An unsupported (100) film with a thickness of 1.29 nm, made of NiAl [#221] (9 atomic layers, both faces Al-terminated, with 6.1 Cl atoms/nm² adsorbed in an ordered layer on the top face, 300 K, current along [010]) was studied in r²SCAN (remark: not checked against measurements), where its ballistic conductance per unit width at E − E_F = -0.2 eV equals 14.7 G₀/nm, its ballistic conductance per unit width at E − E_F = -0.1 eV equals 13.8 G₀/nm, its ballistic conductance per unit width at E − E_F = +0.1 eV equals 15.0 G₀/nm and its ballistic conductance per unit width at E − E_F = +0.2 eV equals 14.3 G₀/nm.

An unsupported (110) film with a thickness of 0.68 nm, made of Ir [#225] (5 atomic layers, with 9.5 N atoms/nm² adsorbed in an ordered layer on the top face, 300 K, current along [001]) was studied in RPBE on rescaled r2SCAN geometries (remark: not checked against measurements), where its ballistic conductance per unit width equals 8.62 G₀/nm, its ballistic conductance per unit area equals 0.972 ×10¹⁵ S/m², its ballistic conductance per unit area normalised by its bulk value equals 0.484 and its fraction of bulk conductivity at the same constant scattering time equals 0.179.

Within r²SCAN, an unsupported (110) film with a thickness of 1.13 nm, made of CoSi2 [#225] (6 atomic layers, with 5 O atoms/nm² adsorbed in an ordered layer on the top face, 300 K, current along [001]) (remark: not checked against measurements) is found to have a ballistic conductance per unit width of 6.01 G₀/nm, a ballistic conductance per unit area of 0.413 ×10¹⁵ S/m², a ballistic conductance per unit area normalised by its bulk value of 0.521, a fraction of bulk conductivity at the same constant scattering time of 0.244 and a ballistic conductance normalised by that of the bare film for the same transport direction of 1.10.

An unsupported (100) film with a thickness of 1.04 nm, made of RuAl [#221] (7 atomic layers, both faces Al-terminated, with 5.6 H atoms/nm² adsorbed in an ordered layer on the top face, 300 K, current along [010]) was studied in PBEsol on rescaled r2SCAN geometries (remark: not checked against measurements), where its ballistic conductance per unit width equals 10.6 G₀/nm, its ballistic conductance per unit area equals 0.790 ×10¹⁵ S/m², its ballistic conductance per unit area normalised by its bulk value equals 0.617, its fraction of bulk conductivity at the same constant scattering time equals 0.498 and its ballistic conductance normalised by that of the bare film for the same transport direction equals 0.980.

Within PBEsol on rescaled r2SCAN geometries, a free-standing 0.73 nm thick (111) film of Mo [Im-3m] (8 atomic layers, with 5.8 H atoms/nm² adsorbed in an ordered layer on the top face, 300 K, current along [10-1]) (remark: not checked against measurements) is found to have a ballistic conductance per unit width of 4.72 G₀/nm, a ballistic conductance per unit area of 0.506 ×10¹⁵ S/m², a ballistic conductance per unit area normalised by its bulk value of 0.410, a fraction of bulk conductivity at the same constant scattering time of 0.120 and a ballistic conductance normalised by that of the bare film for the same transport direction of 0.665.